{"formula": "Ir4KB4", "sg": "P42/n, tetragonal", "xc": "r²SCAN", "formation energy per atom [eV/atom]": -0.30}